{"formula": "NbWTe4", "case": "ultrathin sheet", "xc": "PBE", "work function φ [eV]": 4.89}